Within SevenNet-l3i5 (machine-learned potential), B2 Ca1 Hf1 O6 in R-3c, no. 167 is found to have a bulk modulus of 111 GPa.

Within PET-OMat-S (machine-learned potential), Al1 La1 Li1 Zn2 in Imm2, no. 44 is found to have a bulk modulus of 49 GPa.

Within DFT-HSE06, D03 Fe3Ga (remark: doubtful) is found to have a lowest optical phonon frequency at Γ (imaginary shown as negative) of 192.4 cm^-1.

Cu1 Pd2 Zr1 in I4/mmm, no. 139 was studied in AM05, where its cell volume per atom equals 15.1 A^3/atom.

Ga1 Sb4 Y2 in P-4m2, no. 115 was studied in DFT-PBEsol (remark: doubtful), where its resistivity ρ at 300 K equals 28.3 μΩ-cm.

Within DFT-r2SCAN, Al1 In2 Lu1 S2 Se4 in P1, no. 1 is found to have an enthalpy of formation of -1.10 eV/atom.

Within DFT-HSE06, La1 N2 Sc1 in Cmmm, no. 65 (on the lattice of YScN2) is found to have a computed band gap of 0.00 eV.

InGaMgO4 in R3m was studied in PBEsol on HSE06 bands with spin–orbit coupling, where its mean mobility of electrons over crystal directions at 300 K equals 250.8 cm2/V·s, its electron mobility (⊥ c, 300 K) equals 271.4 cm2/V·s and its μe along c at 300 K equals 209.7 cm2/V·s.

Within DFT-HSE06, ordered Mg0.25Hg0.75Te in P-4m2, no. 115 is found to have a crystallographic density Dx of 6.753 g cm⁻³, a mean nearest-neighbor separation of 2.825 Å, a cell parameter a of 4.635 Å, a unit-cell edge length c of 13.01 Å and a mean distance between the mercury site and the 4 closest atoms of 2.842 Å.

Hf1 In4 Sc3 in I4/mmm, no. 139 was studied in DFT (LDA), where its density of states N(E) averaged over approximately EF ± 0.2 eV equals 1.010 states/eV per atom.

Measurements on PbO2 (β, P42/mnm) find a density of 9.375 g/cm³ (single crystal). Within DFT-PBEsol, PbO2 in Pnma is found to have a crystallographic density Dx of 9.891 g cm⁻³, a mean nearest-neighbor separation of 2.220 Å, a cell parameter a of 8.126 Å, a length of lattice vector b of 3.504 Å, a unit-cell edge length c of 5.642 Å and a minimum pair distance r_min around Pb sites of 2.206 Å.

Cd3 Se2 Te3 Zn2 in R3m, no. 160 (+1.5% biaxial strain in the (0001) plane, other dimensions held) was studied in DFT-PBEsol, where its computed direct gap Eg,dir equals 0.311 eV.